Computed values

a fit to the RPA's screening (on r²SCAN's bands) run on α-B2O3 [P3121] finished: screening wave vector = 1.47 Å⁻¹
the RPA on formation and cohesion (on r²SCAN's orbitals) run on stannite SnCdCu2S4 [I-42m] finished: RPA cohesive energy = 3.26 eV atom⁻¹